Crystal & System & Functional & Mass-weighted displacement ΔQ between the charge states (0/-1) [amu^½ Å] & Largest displacement of an atom between the charge states (0/-1) [Å] \\
\hline
monoclinic hafnium(IV) oxide & molybdenum on the hafnium site (MoHf), total magnetic moment 2 μB for q = 0 and 3 μB for q = -1 & r2SCAN & 2.98 & 0.28 \\